Calculated properties

When the surface reaction N₂H₄(ads) → NH₂NH(ads) + H(ads) on Cp-covered Mo(110) (1.7 Cp nm⁻²) (1.75 nm² surface supercell) is calculated with harmonic transition-state theory on r2SCAN+rVV10//rev-vdW-DF2 (remark: the same calculation in rev-vdW-DF2 missed its lab check on clean surfaces' barriers; any barrier to entering the layer is left out), the log10 of the reaction probability per collision from the gas (300 °C, if the layer doesn't block it) is 0.0.